hexagonal WSi2 in P6222, Cu substituting for W, 1 in 9
functional: DFT-HSE06
substitutional energy: 3.0 eV

cubic Hf3N4, Bi dopant on a Hf site (BiHf), on 1 of 12 sublattice sites
functional: MS0
remark: doubtful: it includes the strain energy of another functional's geometry
substitutional energy: 8.3 eV

Al5BN3As3 in No. 156, P dopant on a N site (PN) (site 1 of 3), on 1 of 12 sublattice sites
functional: DFT-HSE06
remark: doubtful: it includes the strain energy of another functional's geometry
substitutional energy: 0.9 eV

CaAu2In in No. 194, Sn dopant on an In site (SnIn), on 1 of 8 sublattice sites
functional: BEEF-vdW
remark: doubtful
substitutional energy: 0.1 eV

CaPd2Sb in No. 62, La dopant on a Ca site (LaCa), on 1 of 8 sublattice sites
functional: OFR2
remark: doubtful: it includes the strain energy of another functional's geometry
substitutional energy: -0.6 eV

Y4ZnSe3 in No. 139, Cl dopant on a Se site (ClSe) (site 1 of 2), on 1 of 12 sublattice sites
functional: GAM
remark: doubtful: it includes the strain energy of another functional's geometry
substitutional energy: 0.3 eV

chalcopyrite CdSiAs2 in I-42d, Zr substituting for Cd, 1 in 8
functional: DFT (LDA)
remark: doubtful: it includes the strain energy of another functional's geometry
substitutional energy: 0.8 eV

Nb6FeSn in No. 200, Al dopant on a Fe site (AlFe), on 1 of 4 sublattice sites
functional: DFT-r2SCAN
remark: doubtful
substitutional energy: -3.2 eV

Heusler NbCo2Al in Fm-3m, Fe substituting for Co, 1 in 16
functional: DFT-r2SCAN
remark: doubtful
substitutional energy: 0.6 eV

ordered Mg0.2Hg0.6Zn0.2Te in No. 8, I dopant on a Te site (ITe) (site 3 of 5), on 1 of 15 sublattice sites
functional: r2SCAN+D3(BJ)-ATM+SOC
remark: doubtful: it includes the strain energy of another functional's geometry
substitutional energy: 0.6 eV

Pd5AuIn3 in No. 193, Zn dopant on a Pd site (ZnPd) (14-fold site), on 1 of 20 sublattice sites
functional: DFT-HSE06
substitutional energy: 0.2 eV

VRuFePt in No. 47, Au dopant on a Pt site (Au_Pt), on 1 of 8 sublattice sites
functional: r2SCAN+rVV10
remark: doubtful: it includes the strain energy of another functional's geometry
substitutional energy: 0.9 eV

AuAg2Sn in No. 119, Pt dopant on an Ag site (PtAg) (site 1 of 2), on 1 of 16 sublattice sites
functional: DFT-r2SCAN
substitutional energy: -0.6 eV

IrGe4 in No. 152, Sb dopant on an Ir site (SbIr), on 1 of 6 sublattice sites
functional: optPBE-vdW
remark: doubtful: it includes the strain energy of another functional's geometry
substitutional energy: 3.0 eV

TlCuHfS3 in No. 63, Zr dopant on a Hf site (ZrHf), on 1 of 6 sublattice sites
functional: AM05
remark: doubtful: it includes the strain energy of another functional's geometry
substitutional energy: -0.1 eV

BiSe2 in P-1, Sn substituting for Bi, 1 in 12
functional: rev-vdW-DF2
remark: doubtful: it includes the strain energy of another functional's geometry
substitutional energy: 0.2 eV

SnTiO3 in Pm, Bi substituting for Sn, 1 in 6
functional: DFT-PBEsol
remark: doubtful
substitutional energy: 1.0 eV

TaPt in No. 51, Fe dopant on a Pt site (FePt), on 1 of 16 sublattice sites
functional: DFT-r2SCAN
substitutional energy: 1.9 eV

Sc5Ir6Sn in No. 12, Ti dopant on a Sc site (TiSc) (site 2 of 3), on 1 of 10 sublattice sites
functional: AM05
remark: doubtful: it includes the strain energy of another functional's geometry
substitutional energy: 0.4 eV

IrBi3O7 in Cmcm, S substituting for O (site 2 of 4), 1 in 28
functional: DFT (LDA)
remark: doubtful: it includes the strain energy of another functional's geometry
substitutional energy: 2.7 eV

AgGa2AsSe2 in No. 119, Sn dopant on a Ga site (SnGa), on 1 of 10 sublattice sites
functional: MACE-MPA-0 (machine-learned potential)
substitutional energy: 0.6 eV

Ca2BiS in No. 166, O dopant on a S site (OS), on 1 of 7 sublattice sites
functional: DFT-PBEsol
substitutional energy: -1.1 eV

PdSe2 in No. 61, Be dopant on a Pd site (BePd), on 1 of 8 sublattice sites
functional: DFT-PBEsol
substitutional energy: 0.3 eV

KHgC2N2I in No. 63, In dopant on a Hg site (InHg), on 1 of 6 sublattice sites
functional: r2SCAN+D4+SOC
remark: doubtful: it includes the strain energy of another functional's geometry
substitutional energy: 0.9 eV

ordered GeS0.25Se0.75 in No. 7, Cl dopant on a Se site (ClSe) (site 2 of 3), on 1 of 12 sublattice sites
functional: rVV10
substitutional energy: -0.2 eV

Ba2AgO3 in Immm, Sb substituting for Ag, 1 in 5
functional: mBEEF
remark: doubtful: it includes the strain energy of another functional's geometry
substitutional energy: -1.8 eV

rock-salt InN in Fm-3m, Br substituting for N, 1 in 16
functional: PBEsol+D3
remark: doubtful: it includes the strain energy of another functional's geometry
substitutional energy: 2.5 eV

TiZn in No. 123, Mn dopant on a Ti site (MnTi), on 1 of 16 sublattice sites
functional: DFT-r2SCAN
substitutional energy: -0.9 eV

Sr2ScTaO6 in No. 12, Mo dopant on a Ta site (MoTa), on 1 of 4 sublattice sites
functional: r2SCAN+rVV10
substitutional energy: 4.1 eV

wurtzite InAs in No. 186, Cr dopant on an In site (CrIn), on 1 of 18 sublattice sites
functional: PET-OMat-S (machine-learned potential)
substitutional energy: 1.4 eV

Rb2CdSnCl6 in No. 148, Ca dopant on a Rb site (CaRb), on 1 of 8 sublattice sites
functional: r2SCAN+D3(BJ)
remark: doubtful
substitutional energy: 0.0 eV

ScGaAl in P-6m2, Ta substituting for Sc, 1 in 12
functional: DFT-HSE06
remark: doubtful
substitutional energy: 1.7 eV